[hybrid DFT (HSE06)] Ge4RuP4 (P1, triclinic), (001) in-plane biaxial strain of +3%: lowest optical phonon at the zone centre (negative if imaginary) = 136.9 cm⁻¹
[TASK] ordered In0.25Ga0.5Al0.25P (P-42m, tetragonal), (001) in-plane biaxial strain of +1%, no out-of-plane cell relaxation: calculated band gap = 2.17 eV
[DFT (r2SCAN)] ordered Hg0.25Zn0.75S0.5Se0.5 (P3m1, trigonal): volume = 22.7 Å³ per atom
[PBEsol+DMFT] intermetallic CaZrCo2 (P4/mmm, tetragonal): largest lasting moment of a d shell in the paramagnet = 0.350 μB, largest instantaneous moment of a d shell = 1.429 μB, mass enhancement of the quasiparticles = 1.742